Calculations on Hg2Ga2I7 in P1 with r²SCAN+rVV10 yield an enthalpy of formation of -0.4 eV per atom.